First-principles data

Al$_6$GaSb$_7$ (space group P6$_3$)
functional: HSE06 with spin-orbit coupling
computed energy band gap: 1.3 eV